Computed values

CCSD(T)//ωB97X-D3(BJ) gives gaseous Si(NH2) (name: amidosilicon) (remark: not checked against measurements) an ionization energy without geometry relaxation of 6.89 eV and an adiabatic ionization potential of 6.83 eV.
PBEsol (partly with r2SCAN force constants) + T-matrix and Boltzmann transport gives Ca incorporated on the C sublattice (Ca$_{\mathrm{C}}$) in 3C-carborundum (q = +3, S = 1/2, Ca relaxed off-site, no electron-phonon scattering, defect density 1e20 cm⁻³) (remark: the same calculation in r2SCAN missed its lab check on dopants that give free carriers; leaves out scattering by the defect's spin or reorientation; from a small supercell, whose images affect the defect strongly) an average mass-only phonon-defect scattering rate at 2 THz of 0.080 ns⁻¹, an average mass-only phonon-defect scattering rate at 3 THz of 0.47 ns⁻¹, an average mass-only phonon-defect scattering rate at 4 THz of 1.9 ns⁻¹, an average mass-only phonon-defect scattering rate at 6 THz of 20 ns⁻¹, an average mass-only phonon-defect scattering rate at 8 THz of 62 ns⁻¹ and an average mass-only phonon-defect scattering rate at 12 THz of 27 ns⁻¹.
transition-state theory on rev-vdW-DF2//r2SCAN+rVV10 predicts that the etch step *TaCl3 + *Cl → TaCl4(g) (the Ta is an adatom, and takes Cl from the terrace) on Ta(110) with 3.3 Cl per nm² on its terrace (1.23 nm² cell) (remark: not checked against measurements; a structure isn't fully relaxed; its electronic state is in doubt; the products lie above the transition state) has a log10[k(25 °C)/s⁻¹] for crossing the barrier of -1.7, a log10[k(250 °C)/s⁻¹] for crossing the barrier of 4.7 and a log10[k(600 °C)/s⁻¹] for crossing the barrier of 8.0.
ωB97M-V/SMD//B3LYP-D4 predicts that the first transition state in the aqueous cleavage of the Ga-Sb bond of GaCl2(H2O)-SbH2 (a cluster model of GaSb) by acid hydrolysis with H3O⁺ (3 further explicit waters, etchant at 1 mol/L, hydrolysis; at this point: 2 H transfers) has a Ga-Sb Wiberg bond order (bond to the leaving group) of 0.86, an intrinsic atomic orbital (IAO) charge on the Ga center of 0.76 e and an IAO atomic charge on the departing Sb atom of 0.53 e.
CCSD(T)//ωB97X-D3(BJ) gives gaseous SO3 (name: sulfur trioxide) an ionization energy without geometry relaxation of 12.89 eV and an adiabatic electron affinity (AEA) of 2.18 eV.
r2SCAN with half a core hole gives an O atom (neighbours Ga at 1.85 Å (which has 4 O), Ga at 1.99 Å (4 O), Zn at 1.99 Å (4 O), In at 2.37 Å (5 O); 2.45 Å from the defect) at an O vacancy (charge 0; the missing O was bonded to 2 In and 1 Ga; nearest metals In at 1.6 Å, Ga at 1.9 Å, In at 2.0 Å, Ga at 3.2 Å and Ga at 3.2 Å) in amorphous In-Ga-Zn oxide (In:Ga:Zn = 1:3:2) (1 eV broadening, energy scale calibrated to ZnO's measured peak) (remark: such values missed their lab check; a learned potential made the glass) an O K-edge absorption onset at a cross section of 0.25 Mb of 531.48 eV, a center of mass of the O K-edge XAS spectrum between 528 and 548 eV of 538.74 eV, an oxygen K-edge absorption peak energy (1st of 2 peaks) of 536.5 eV and an O K-edge absorption peak energy (2nd of 2 peaks) of 545.2 eV.
PBE0-D3(BJ)/SMD//B3LYP-D4 with no outer waters predicts that the complex formation step Sn(H$_2$O)$_5$²⁺ + F⁻ ⇄ SnF(H$_2$O)$_3$⁺ + 2 H$_2$O in aqueous medium (remark: the same calculation in ωB97M-V/SMD missed its lab check; the method's mean absolute error on like measurements is 8.8 log units) has a binding constant expressed as log10 K at 25 °C of 22.3.
r2SCAN gives interstitial Sn (Sn$_{\mathrm{i}}$) diffusion in tungsten silicide in I4/mmm, tetragonal a q$_{Bader}$(Sn) at the transition state of -0.55 e, a magnetic moment of Sn at the transition state of 0.0 μ_B, a relaxation volume at the saddle point of 34.3 Å^3, a nearest tin-silicon distance at the transition state of 2.38 Å and a nearest tin-tungsten distance at the transition state of 2.64 Å.
r2SCAN + T-matrix and Boltzmann transport gives Pd incorporated on the Al sublattice (Pd$_{\mathrm{Al}}$) in alpha-aluminum(III) oxide (q = +1, w/o free-carrier scattering, directional avg.) (remark: this method missed its lab check on dopants that give free carriers; the defect's scattering is probably a little low) a defect concentration giving Δκ$_L$/κ$_L$,0 = −10% at room temperature of 3.5e+19 cm^-3 and a defect concentration giving Δκ$_L$/κ$_L$,0 = −50% at room temperature of 5.8e+20 cm^-3.
LAK on r2SCAN geometries gives an O atom (bonded to 1 In, 2 Ga and 1 Zn; 2.98 Å from the defect) at interstitial H (charge -1; as H on metal; nearest metals Ga at 1.8 Å, In at 2.0 Å, Ga at 2.9 Å, In at 2.9 Å and In at 3.0 Å) in a-InGaZnO$_4$ (remark: such values missed their lab check; a learned potential made the glass; usually not the lowest form at this charge) a C_Q(¹⁷O) of 3.20 MHz.
r2SCAN on PBEsol geometries gives random vacancies on the Al sublattice of Al$_6$Re in Cmcm, orthorhombic (Al-site fraction 7%, overall site fraction 6.1/100) (remark: the perfect host distorts too; many defects may have changed form on relaxing; not fully relaxed) a N(E$_F$) of 0.33 states/(eV atom).
transition-state theory on r2SCAN+rVV10 gives the reaction Ru(dmbd)(CO)3 → Ru(dmbd)(CO)2* + CO* (Ru(dmbd)(CO)3 = tricarbonyl(2,3-dimethylbutadiene)ruthenium) at a full inhibitor layer of acetylacetone (enol) (bound by Hacac → C5H7O2* + ½ H2; 3.4 per nm²), less one molecule per cell, on clean TiN(100) (10 Pa gas pressure, 1.78 nm² cell) (remark: not checked against measurements; its electronic state is in doubt; the product can fall back, so it assumes a further step that takes 1 s; with estimated vibrations) a log10 of net reaction events per site per second at 150 °C, disregarding competing reactions of -12.7, a log10 of net reaction events per site per second at 250 °C, disregarding competing reactions of -13.4 and a log10 of net reaction events per site per second at 350 °C, disregarding competing reactions of -13.9.
PW6B95-D3(BJ)//ωB97X-D3(BJ) gives the gas-phase reaction HfCpCl3 + Si(OCH3)(OSiH3)3 → Hf(CH3O)Cl3 + Si(OSiH3)3(cyclo[CHCHCHCHCH]) (second reactant: a molecular model of a methoxy group; surface modeled: silica) (remark: not checked against measurements) an enthalpy change from reactants to products at 298 K of 103.9 kJ mol⁻¹.
ωB97X-D3(BJ) gives the gas-phase silylation TS for RuCl2(CO)3 + Si2H6 → Ru(SiH3)Cl(CO)3 + SiH3Cl (reaction path with spin multiplicity 1) an imaginary frequency magnitude of 153 cm^-1, a Ru···Si separation in the additional bonding contact between the reactants of 2.78 Å, a MBO of the extra Ru–Si bond between the two reactants of 0.33 and a Hirshfeld charge of the first reactant fragment of 0.08 e.
r2SCAN with a full core hole gives an O atom (of a hydroxyl; neighbours Ga at 1.87 Å (which has 4 O), Zn at 1.98 Å (4 O); H at 0.987 Å; 0.99 Å from the defect) at interstitial H (charge +1; as a hydroxyl; nearest metals Zn at 2.4 Å, Ga at 2.4 Å, In at 2.4 Å, Ga at 2.8 Å and In at 2.8 Å) in amorphous InGaZnO_x (In/Ga/Zn molar ratio 1/2/1) (1 eV broadening, energies calibrated against the measured ZnO peak) (remark: not checked against measurements; a learned potential made the glass) a X-ray absorption cross-section σ at O K-edge peak 1 of 2 of 1.52 Mb and an O K-edge absorption cross section at the 2nd of 2 peaks of 0.68 Mb.
transition-state theory on ωB97M-V//r2SCAN+rVV10 predicts that tricarbonyl(trimethylenemethane)ruthenium adsorbed on a full inhibitor layer of (dimethylamino)trimethylsilane (bound by SiMe3(NMe2) + H* → SiC3H9* + C2H7N; 2.8 per nm²), less one molecule per cell, on amorphous SiO$_2$ with 4.1×10¹⁴ OH/cm² (A = 1.45 nm² per cell) (remark: not checked against measurements; one patch of a glass that a learned potential made; the slab has a lower form; with estimated vibrations) has a k$_B$ T² d ln k$_{des}$/dT for molecular desorption at 250 °C of 0.60 eV, a log10[k$_{des}$,mol (s⁻¹)] at 150 °C of 10.4, a log10[k$_{des}$,mol (s⁻¹)] at 250 °C of 11.8 and a log10[k$_{des}$,mol (s⁻¹)] at 350 °C of 12.7.
ωB97X-D3(BJ) gives gaseous AsHF2⁺ (doublet, cation of: difluoroarsine) a Hirshfeld charge of the arsenic atom of 0.93 e, a Hirshfeld charge of the hydrogen atom of 0.16 e, a Hirshfeld atomic charge of each F of -0.04 e, an integrated spin density on the As atom (Hirshfeld partitioning) of 0.63, an integrated spin density on the H atom (Hirshfeld partitioning) of 0.16 and an integrated spin density on each F atom (Hirshfeld partitioning) of 0.10.
rev-vdW-DF2//r2SCAN+rVV10 predicts that the removal of one surface atom as TiCl4(g) on anatase TiO$_2$ (001), hydroxylated with 4.7 terminal OH per nm², at a HCl coverage of 4.7 per nm² (surface area of 1.28 nm² per cell) (remark: not checked against measurements; an upper bound) has a removal energy at the easiest site found, with any ligands taken from the surface of 3.73 eV.
r2SCAN+rVV10 gives anatase-phase TiO$_2$ with 1 Ga substituted for Ti and 1 Li inserted interstitially in a cell of 8 formula units (most stable of the configurations tested, unstressed) (remark: this method missed its lab check; these methods wrongly put other TiO2 phases below rutile) an E$_{rel}$ (rutile reference) of -33.9 meV per formula unit.
optB88-vdW//rev-vdW-DF2 gives Co(CH$_3$NC(CH$_3$)NCH$_2$)(ads) on CoSi$_2$(110) terminated by a mixed Co/Si layer (remark: the same calculation in rev-vdW-DF2 missed its lab check) a ΔE$_{form}$ (ref. Co(s), CH$_4$(g), NH$_3$(g), H$_2$(g)) of 2.26 eV.
HSE06 on r2SCAN geometries gives an O atom (bonded to 2 In, 1 Ga and 1 Zn at 2.00 to 2.18 Å) in amorphous InGaZnO_x (In/Ga/Zn molar ratio 2/1/2) (pristine, quenched model 4) (remark: such values missed their lab check; a learned potential made the glass) a C_Q(¹⁷O) of 2.96 MHz.
HSE06 on r2SCAN geometries gives a Ga atom (bonded to 5 O at 1.86 to 2.24 Å) in a-Ga$_2$O$_3$ (pristine, quenched model 4) (remark: such values missed their lab check; a learned potential made the glass) a gallium-71 quadrupolar coupling C_Q of -18.1 MHz.
r2SCAN+rVV10 predicts that the reaction GeCl2(g) → GeCl2* (addition to dangling bonds; the Ge atom bridges the two sites) at neighbouring atoms of two dimers in one row (bare Si and bare Si) on clean Si(001)-(2×1) (A = 2.36 nm² per surface cell) (remark: not checked against measurements; a state with two lone dangling bonds may have a lower, spin-polarized form) has an E$_{rxn}$ (product vs. separated reactants) of -2.03 eV.
rev-vdW-DF2 predicts that AlH$_3$F adsorbed on the (110) facet of Al$_3$Ti with Al as the terminating layer (remark: this method missed its lab check; some starts fell apart, so it may be short-lived) has a formation energy (reference species: Al(s), HF(g), H$_2$(g)) of -2.32 eV.